ordered BeS$_{0.5}$Te$_{0.5}$ [#122], biaxially strained by +3.6% in the (001) plane / PBEsol / lowest zone-center optical phonon frequency (negative if imaginary) 119.8 cm^-1 / mean high-frequency relative permittivity 6.756 / zero-frequency electronic refractive index (directional average) 2.599 / extraordinary minus ordinary refractive index -0.050
AgCa$_2$Br$_5$ [#15] / LDA (remark: doubtful) / hole effective mass (harmonic mean over directions) 0.929 m₀
HgCu4 [I4/m], +2% uniaxial strain along [110] / HSE06 / lowest zone-center optical phonon frequency (negative if imaginary) 97.26 cm^-1
Ag5Al [P4/mmm], at 6 GPa / PBEsol (remark: without LO-TO splitting) / maximum zone-center phonon frequency (no LO-TO splitting) 278 cm^-1
ZrRuAuZn [Pmmm] / PBEsol / bulk modulus B 177 GPa
Al$_6$P$_2$AsSb$_3$ [#156] / HSE06 / mean atomic volume 25.1 Å³ per atom
Zr$_4$CdGa [#97] / rev-vdW-DF2 (remark: doubtful: it includes the strain energy of another functional's geometry) / heat of formation -0.19 eV atom⁻¹
TlSe-type In$_{0.5}$Ga$_{0.5}$Se [#140] / LDA / mean atomic volume 23.8 Å³ per atom
TlSiS$_3$ [#162], biaxially strained by +0.5% in the (0001) plane / r2SCAN+D4 / energy relative to the unstrained structure 0.415 meV atom⁻¹ / average in-plane stress (tensile positive) 0.652 GPa
dipotassium disulfide [#187] / HSE06 / calculated smallest direct gap 2.938 eV
α-anhydrous magnesium chloride [#166], [1-100], [11-20] shear strain component = +3.6% / HSE06+BSE / ground-state direct-exciton binding energy 0.639 eV / optical gap (lowest bright exciton) 6.389 eV / refractive index n at 589 nm with electron-hole interaction 1.828 [experiment: unstrained MgCl2 (R-3m): refractive index 1.59 (298 K)]
Al5P3Bi2 [R3m] / r2SCAN / theoretical density 4.347 g/cc / average nearest-neighbor distance 2.460 Å / a 4.102 Å / length of lattice vector c 50.78 Å / ⟨d⟩ from the Bi site to its 4 NNs 2.654 Å